Calculated properties

Within DFT-r2SCAN, F6 Sc1 Tl3 [R-3] is found to have a ΔE_f of -2.87 eV per atom.

Au1 Co1 O2 [P6_3/mmc] was studied in r²SCAN+U, where its ΔE_f equals -0.86 eV per atom.

Dy1 Rh2 Sn1 [I4/mmm] was studied in DFT-r2SCAN, where its ΔE_f equals -0.85 eV per atom.

Within DFT-r2SCAN, Cl1 F6 P1 Sr1 [P4/nmm] is found to have a ΔE_f of -3.10 eV per atom.

Within DFT-r2SCAN, K2 Sb4 Zn5 [I-42m] is found to have a ΔE_f of -0.30 eV per atom.

Cd5 In1 La3 [P-62m] was studied in DFT-PBEsol, where its ΔE_f equals -0.41 eV per atom.

LiCoNbS4 [P3m1] was studied in DFT-r2SCAN, where its ΔE_f equals -0.99 eV per atom.

Ag1 F4 Sc1 [P2_1/c] was studied in r²SCAN+rVV10, where its ΔE_f equals -3.22 eV per atom.

Within DFT-r2SCAN, Be2 Ir3 Ni1 [Cmcm] is found to have a ΔE_f of -0.32 eV per atom.

Within r²SCAN+rVV10, O8 Sr1 Tl4 V2 [I4_1/a] is found to have a ΔE_f of -2.07 eV per atom.

Within DFT-r2SCAN, In1 Se2 Zr1 [P-3m1] is found to have a ΔE_f of -1.13 eV per atom.

Ac1 Se1 Te1 [P4/nmm] was studied in r²SCAN+rVV10, where its ΔE_f equals -1.90 eV per atom.

Within DFT-r2SCAN, BaAc2CdO5 [I4/mcm] is found to have a ΔE_f of -2.85 eV per atom.

Within DFT-r2SCAN, Ge3 Ni4 P9 [Cm] (ISPIN = 1) is found to have a ΔE_f of -0.27 eV per atom.

Ge1 Se1 Te3 Zr1 [Cmc2_1] was studied in r²SCAN+rVV10, where its ΔE_f equals -0.70 eV per atom.

Within r²SCAN+rVV10, Li4 O5 U1 [I4/m] is found to have a ΔE_f of -2.73 eV per atom. As measured, Li4 O5 U1 (I4/m) has a formation enthalpy of -2639.4 kJ/mol (298.15 K, solution calorimetry).

Br1 Cd1 Cl1 [Pnma] was studied in r²SCAN+D4, where its ΔE_f equals -1.23 eV per atom.

Ca1 Ir2 P2 [I4/mmm] was studied in DFT-r2SCAN, where its ΔE_f equals -0.85 eV per atom.

Within r²SCAN+rVV10, K2NiF4-type Sr2ZrO4 is found to have a ΔE_f of -3.44 eV per atom.

Ca1 Se4 Zr2 [P2/m] was studied in DFT-r2SCAN, where its ΔE_f equals -1.75 eV per atom.

Sc2Rh6C [Fm-3m] was studied in r²SCAN+rVV10, where its ΔE_f equals -0.69 eV per atom.

Within r²SCAN+D4, Ga3 H1 Sb2 Te1 [Cmc2_1] is found to have a ΔE_f of -0.19 eV per atom.

Au2 Si2 Sr1 [P4/nmm] was studied in DFT-r2SCAN, where its ΔE_f equals -0.49 eV per atom.

Within DFT-r2SCAN, ZnAu(CN)3 [Ima2] is found to have a ΔE_f of 0.22 eV per atom.

Within DFT-r2SCAN, Au1 Pb2 Pd1 [P-3m1] is found to have a ΔE_f of -0.19 eV per atom.

P1 Pt1 Sc1 [P6_3mc] was studied in r²SCAN+rVV10, where its ΔE_f equals -1.32 eV per atom.

Within r²SCAN+rVV10, Au1 Na1 Se1 [Pmma] is found to have a ΔE_f of -0.65 eV per atom.

Within DFT-r2SCAN, FeN [F-43m] is found to have a ΔE_f of -0.15 eV per atom.

Within DFT-r2SCAN, Ge2 Y1 Zn2 [I4/mmm] is found to have a ΔE_f of -0.38 eV per atom.

Cs1 F3 Pb1 [Cm] was studied in DFT-PBEsol, where its ΔE_f equals -2.43 eV per atom.

Au1 Na4 Tl1 [Fmmm] was studied in DFT-r2SCAN, where its ΔE_f equals -0.21 eV per atom.

Within DFT-r2SCAN, Ge1 S4 Sn2 [Cc] is found to have a ΔE_f of -0.41 eV per atom.